Computed values

According to r2SCAN with HSE06 band edges, Mg-site Sb (Sb$_{\mathrm{Mg}}$) in MgZn$_7$Se$_8$ (space group F$\bar{4}$3m, No. 216) (an ordered alloy) has a zero phonon line (electron capture at charge +2) of 1.98 eV, a relaxation energy (electron capture at charge +2) of 0.33 eV, a mean phonon energy (electron capture at charge +2) of 23 meV, a lower bound on the Huang Rhys factor (electron capture at charge +2) of 14.2, a classical barrier to nonradiative capture (electron capture at charge +2) of 2.06 eV and an emission width at 300 K (electron capture at charge +2) of 0.32 eV.
According to DD-RSH-CAM, an interstitial K atom (K$_{\mathrm{i}}$) in HfZrO$_4$ (space group P$\bar{1}$, No. 2) (an ordered alloy) (remark: a lower state may be missing; the carriers may be the host's own; this method missed its lab check on levels) has a zero phonon line (hole capture at charge 0) of 5.54 eV, a relaxation energy (hole capture at charge 0) of 0.82 eV, an emission peak if radiative (hole capture at charge 0) of 4.72 eV and an emission width at 300 K (hole capture at charge 0) of 0.61 eV.
At the r2SCAN+rVV10 with HSE06 band edges level, Pt on Mo's site in 3R-MoS2 (space group R3m) shows a zero phonon line (electron capture at charge 0) of 0.76 eV, a relaxation energy (electron capture at charge 0) of 0.06 eV and an emission width at 300 K (electron capture at charge 0) of 0.13 eV.